Simulation summary

Formula; Symmetry; Theory; Volume [Å³/atom]
Pd6ZnIn5; #12; DFT (r2SCAN); 16.9